Calculated properties

r2SCAN run on CoNiIn₃ (C222) finished: crystal density = 8.55 g/cm3, energy above the convex hull of competing phases = 51 meV per atom, cohesion energy = 3.39 eV/atom, total DOS at the Fermi energy = 0.42 per eV per atom